Calculated properties

B3LYP-D4/C-PCM gives the first intermediate in the aqueous cleavage of the Ti-O bond of Ti(OSiH3)2(OH)-OSiH3 (a cluster model of a silicate of Ti) by H3PO4 (3 further explicit waters, etchant at 1 mol/L, a path on which the metal first binds the new group; at this point: with the bond whole and a new group other than water on the metal) a Ti–O distance to the leaving group of 1.830 Å.
ωB97X-D3(BJ) predicts that the gas-phase conversion of TiBr4 to Ti(CH3CH2O)Br3 via protonolysis by CH3CH2OH with release of HBr has an interatomic distance R(Ti-O) of the newly created bond in the first product of 1.71 Å, a Mayer bond order of the new Ti-O bond in the first product of 1.20, a charge on Ti in the first product from Hirshfeld population analysis of 0.40 e, a H-Br distance (new bond, second product) of 1.42 Å and a Mayer bond order of the second product's new hydrogen–bromine bond of 0.99.
ωB97X-D3(BJ) gives the gas-phase conversion of Ti(CH3O)F3 to Ti(CH3O)2F2 via protonolysis by CH3OH with release of HF an interatomic distance R(Ti-O) of the newly created bond in the first product of 1.75 Å, a Mayer bond order of the new Ti-O bond in the first product of 1.01, a charge on Ti in the first product from Hirshfeld population analysis of 0.73 e, a H-F distance (new bond, second product) of 0.93 Å and a Mayer bond order of the second product's new hydrogen–fluorine bond of 0.97.
B3LYP-D4/C-PCM predicts that the third intermediate in the aqueous cleavage of the Ti-O bond of TiF3-OSi(OH)3 (a cluster model of a silicate of Ti) by H2O2 (keeping its O-O bond) (3 further explicit waters, etchant at 1 mol/L, a path on which the metal first binds the new group; at this point: with the bond whole and a new group other than water on the metal) has a Ti–O distance to the leaving group of 2.222 Å.
B3LYP-D4/C-PCM predicts that TS2 for cleavage of the Ti–O bond of the TiO2 model cluster Ti(OH)2F-OTi(OH)3 by H3PO4 in water (3 further explicit waters, etchant at 1 mol/L, a path on which the metal first binds the new group; at this point: 2 H transfers) has a Ti–O distance to the leaving group of 2.044 Å and an absolute value of the imaginary frequency of 836 cm-1.